TlYO3 (space group R3c)
functional: the study of doping limits (r²SCAN, against HSE06's band edges)
n-type doping limit below the conduction band minimum: -0.73 eV
lowest Fermi level attainable by p-type doping, referenced to the VBM: 0.98 eV

hexagonal Sr₃GaN₃ (space group P6₃/m)
functional: the study of doping limits (r²SCAN, against HSE06's band edges)
n-type doping limit below the conduction band minimum: -1.40 eV
lowest Fermi level attainable by p-type doping, referenced to the VBM: 1.02 eV

orthorhombic Ba₂ZnS₃ (space group Pnma)
functional: the study of doping limits (r²SCAN+rVV10, against HSE06's band edges)
n-type doping limit below the conduction band minimum: 0.16 eV
lowest Fermi level attainable by p-type doping, referenced to the VBM: 0.14 eV
larger of the doping-limit offsets EC − E_lim(n) and E_lim(p) − EV: 0.16 eV

orthorhombic tin(II) sulfide (space group Pnma)
functional: the study of doping limits (r²SCAN+rVV10, against HSE06's band edges)
n-type doping limit below the conduction band minimum: 0.077 eV
lowest Fermi level attainable by p-type doping, referenced to the VBM: -0.44 eV